Computed values

cubic Sb$_3$Sc$_4$ (I$\bar{4}$3d); DFT (r2SCAN); ΔH$_f$ -1.02 eV per atom
Y6In2O (Fm-3m); r2SCAN+rVV10; ΔH$_f$ -1.01 eV per atom
Sr3Ge2O7 (I4/mmm); r2SCAN+rVV10; ΔH$_f$ -2.66 eV per atom
cubic pyrochlore Ge$_2$O$_7$Sc$_2$; hybrid DFT (HSE06); ΔH$_f$ -2.64 eV per atom
orthorhombic Ge$_4$Hf$_3$Ni$_4$ (Immm); DFT (LDA); ΔH$_f$ -0.76 eV per atom
tetragonal Cr$_7$O$_{48}$Sb$_8$Sr$_{16}$V (I4/m); r2SCAN+U; ΔH$_f$ -2.62 eV per atom
monoclinic In$_7$SbSe$_{20}$ (Cm); r2SCAN+rVV10; ΔH$_f$ -0.37 eV per atom
tetragonal As$_{32}$Mg$_8$Si$_{16}$SnZn$_7$ (I$\bar{4}$); r2SCANh; ΔH$_f$ -0.32 eV per atom
rhombohedral Sn$_2$Te$_3$ (R$\bar{3}$m); DFT (r2SCAN); ΔH$_f$ -0.22 eV per atom
hexagonal Gd$_3$Pt$_5$ (P$\bar{6}$2m); r2SCAN+rVV10; ΔH$_f$ -1.18 eV per atom
Li4F3 (R-3m); DFT (r2SCAN); ΔH$_f$ -2.67 eV per atom
tetragonal CaNa$_2$S$_4$Sn (I$\bar{4}$); DFT (r2SCAN); ΔH$_f$ -1.28 eV per atom